Computed values

At the HSE06 ΔSCF on r2SCAN+rVV10 geometries level, a surface Zn atom (bonded to 4 O; 1.3 Å below the adsorbate-free surface's top heavy atom) beside the adsorbed product of the step O-Sn(OMe)3* + H2O → O-Sn(OH)(OMe)2* + MeOH (earlier: Sn(OMe)4 monomer binds at O-H and loses OMe as MeOH) on hydroxylated (0001) surface of wurtzite ZnO with 5.6 bridging OH groups per nm² (coverage 0.92 per nm²) (remark: its lab check passed, but had no case like this; the slab has an unscreened polarization field; the slab's own field lowers the top's lines by roughly 0.2 eV against the substrate's; the product may have lower forms) shows a XPS chemical shift of Zn 2p3/2 from the substrate component of 0.78 eV.
According to PBEsol ΔSCF on r2SCAN+rVV10 geometries, a Zn atom (bonded to 2 O of the surface) of the adsorbed product of the step O-ZnCl* + H → O-Zn* + HCl (earlier: ZnCl2 binds at O-H and loses Cl as HCl) on (101) surface of α-cristobalite SiO2 with a single-silanol density of 4.9 nm⁻² (coverage 0.61 per nm²) (remark: not checked against measurements; the product may have lower forms; about the mean of a spin-split line) has a Zn 2p3/2 core-level shift with respect to Zn bound to 2 Cl atoms in gaseous ZnCl2 of -2.22 eV.